Simulation summary

1. Ni₄SbSn₃ [Cm, no. 8]: PBEsol volume per atom 16.7 Å3/atom
2. Ag₆Cu₂In [Immm, no. 71]: SOGGA11 heat of formation 0.03 eV atom⁻¹
3. ordered PbSe₀.₈Te₀.₂ [P3m1, no. 156]: SevenNet-l3i5 (machine-learned potential) (remark: without LO-TO splitting) top zone-centre optical mode 130 cm^-1
4. Ba4NiNbO8 [Cmmm]: r2SCAN theoretical bandgap 0.40 eV
5. ordered Sr₀.₅Ca₀.₅O₂ [C2, no. 5]: HSE06 theoretical bandgap 5.12 eV
6. AgHf [P4/nmm, no. 129], under +0.75% shear between [100] and [001]: BLYP N(E) within ~0.2 eV of EF 0.549 states/eV per atom, mean Fermi speed 5.015 10⁵ m/s, strain energy Es 0.244 meV atom⁻¹, shear stress 0.517 GPa
7. Y3Tl [Pm-3m], -1.5% biaxial strain in the (111) plane: PBEsol volume per atom 26.8 Å3/atom
8. GeNbY [I4/mmm, no. 139]: LDA (remark: doubtful: it includes the strain energy of another functional's geometry) heat of formation -0.69 eV atom⁻¹
9. Al₅CrMn₂ [I4/mmm, no. 139]: SevenNet-l3i5 (machine-learned potential) bulk modulus K 114 GPa
10. C6H11I3N2O [P21/c]: HSE06 theoretical bandgap 3.09 eV
11. Mn2Cr3GaS8 [R-3m]: PBEsol (remark: not the ground state) stiffness matrix element C13 66.55 GPa, stiffness matrix element C33 151.2 GPa, stiffness matrix element C44 29.67 GPa, largest local spin magnetic moment μ_spin 4.016 μ_B, VRH Poisson's ratio 0.340, speed of sound (longitudinal, polycrystalline) 5.875 km s⁻¹
12. NbAg [P4/mmm]: r2SCAN 589 nm reflectivity 60.98 %, index of refraction at 589 nm 2.289, extinction coefficient k at 589 nm 3.556, index of refraction at 193 nm 1.303, extinction coefficient k at 193 nm 1.985
13. Ag₅Ni₃Pt [Imm2, no. 44], ferromagnetic order: PBEsol N(E) within ~0.4 eV of EF 0.999 states/eV per atom, degree of spin polarisation around EF -32.52 %, largest local spin magnetic moment μ_spin 0.397 μ_B
14. SbSeSn [Pnna, no. 52], using the SnAsSe cell parameters: HSE06 theoretical direct band gap 1.653 eV
15. Al₂CoFe [P4/mmm, no. 123]: PBEsol volume per atom 11.4 Å3/atom
16. Al₃PtTi₂ [Cmmm, no. 65], under +1.5% shear between [100] and [010]: PET-OMat-S (machine-learned potential) strain energy Es 1.013 meV atom⁻¹, shear stress 1.378 GPa